DFT results

| compound | space group | system | method | remark | result |
|---|---|---|---|---|---|
| Al4PAs2Sb | R3m | +1% uniaxial strain along [0001] | HSE06 hybrid DFT | - | theoretical band gap E_g 1.03 eV |
| CdI2-type HfSe₂ | - | -2% [0001] uniaxial strain | r²SCAN+D3(BJ) | - | average volume per atom 24.7 Å³ per atom |
| YZn2Ga2 | I4/mmm | at 1.5 GPa | DFT (PBEsol) | without LO-TO splitting | maximum zone-center phonon frequency (no LO-TO splitting) 272 cm⁻¹ |
| GdLaON | #10 | - | r2SCAN meta-GGA | - | Poisson's ratio from the Hill-averaged bulk and shear moduli 0.255; longitudinal wave velocity of the polycrystalline aggregate 5.557 km/s; polycrystalline shear wave velocity 3.185 km/s; Debye temperature (elastic) 415.8 K |
| In₃BAsSb₃ | #160 | - | MACE-MPA-0 (machine-learned potential) | without LO-TO splitting | maximum zone-center phonon frequency (no LO-TO splitting) 462 cm⁻¹ |
| ordered Cs₀.₂₅K₀.₂₅Rb₀.₅MgSb | #107 | - | PBEsol+D3(BJ) | - | theoretical band gap E_g 1.08 eV |
| Zr₂CoNi | #11 | +1% (001) biaxial strain | optB88-vdW | - | density of states within about 0.2 eV of the Fermi energy 0.841 states/eV per atom |
| ordered Zn₀.₂₅Cd₀.₇₅Te | #156 | - | DFT (PBEsol) | - | enthalpy of formation -0.37 eV per atom |
| Ta2Si3C4Ge | I-4m2 | - | r2SCAN meta-GGA | - | lattice constant a 3.307 angstrom; unit cell dimension c 24.96 angstrom; mass per unit volume 6.898 g/cm³; average distance from each atom to its closest neighbor 2.000 angstrom; shortest Ta–X distance (X in the first shell) 2.086 angstrom; largest Ta–ligand distance in the first coordination shell 2.090 angstrom |
| ordered In₀.₅Al₀.₅P₀.₅Sb₀.₅ | #160 | -1.2% (0001) biaxial strain | r2SCAN meta-GGA | - | Tr(κ_L)/3 at 300 K 15.18 W m⁻¹ K⁻¹; phonon thermal conductivity perpendicular to the c-axis at 300 K 17.01 W m⁻¹ K⁻¹; lattice contribution to the c-axis thermal conductivity at 300 K 11.53 W m⁻¹ K⁻¹; Tr(κ_L)/3 at 300 K with zero isotopic mass variance 15.25 W m⁻¹ K⁻¹ |
| InGaPSb | Pmm2 | - | HSE06 hybrid DFT | - | theoretical band gap E_g 0.56 eV |
| ordered Cs₁.₅Rb₀.₅AuP | #6 | -3% (001) biaxial strain | DFT (PBEsol) | - | average volume per atom 31.9 Å³ per atom |